Calculations on a thin (001)-oriented layer of WCr (about 13 Å thick ({110} on the underlying cubic axes), with Mn for the outermost Cr) with r²SCAN (remark: doubtful) yield a work function of 4.7 eV.
With PET-OMAD-S+D3(BJ) (machine-learned potential), we obtain for the (010) surface plane of orthorhombic B₅P₂AsSb₂ in #44 (5.1 Å film) (remark: doubtful: the cells may differ in a second way, such as a distortion that only some of them made, so their differences needn't come from the stated change) an E_surf of 1.9 J m⁻².
With DD-RSH-CAM, we obtain for neutral interstitial hydrogen (Hᵢ) in orthorhombic BaP₂O₄H₄ in #68 (44-atom cell) a calculated E_LUMO − E_HOMO of 4.085 eV, a net spin magnetisation per cell of 1 μ_B and a maximum spin magnetic moment on a single atom of 0.106 μ_B.
With r²SCAN, we obtain for the neutral rhodium vacancy (V_Rh) (12-fold site) in tetragonal ZrRh₅P in #123 (28-atom cell, from the pure elements) an E_f of 2.2 eV.
Calculations on a neutral zinc-on-strontium antisite (Zn_Sr) (12-fold site) in monoclinic SrCa₃Zn in #8 (30-atom cell) with PBEsol yield a density of electronic states g(E) within roughly 0.4 eV on either side of the Fermi level of 1.112 states/eV per atom.
Calculations on monoclinic ordered In₀.₁₂₅Ga₀.₃₇₅Al₀.₅As in #5 with MVS yield a calculated band-gap energy of 2.0 eV.
With r²SCAN+rVV10, we obtain for the neutral zirconium vacancy (V_Zr) (site 2 of 2) in monoclinic Zr₃Cr₂N₅ in #12 (30-atom cell) a density of electronic states g(E) within roughly 0.4 eV on either side of the Fermi level of 0.199 states/eV per atom, a spin polarization near the Fermi level of -21.38 %, a net spin magnetisation per cell of 14.59 μ_B and a maximum spin magnetic moment on a single atom of 2.424 μ_B.
Calculations on monoclinic BiTeS in #12 with vdW-DF3-opt2 (remark: doubtful: it includes the strain energy of another functional's geometry) yield a formation enthalpy of -0.3 eV atom⁻¹.